[r2SCAN+rVV10] tetragonal Cu2 Li1 S4 Sb1(102) slab (space group I-4) (remark: may be polar): surface energy = 0.56 J/m²
[r2SCAN+rVV10] monoclinic Li2 P2 Se6(11-2) slab (space group C2/m) (remark: perhaps lowered by a distortion): surface energy = 0.25 J/m²
[DFT-r2SCAN] cubic potassium platinum oxide KPtO3(111) slab (space group Pn-3): surface energy = 1.09 J/m²
[DFT-r2SCAN] orthorhombic Al16 Cu12 Na1 O48 Th2 Tl1(100) slab (space group Cmmm) (remark: may be polar): surface energy = 1.70 J/m²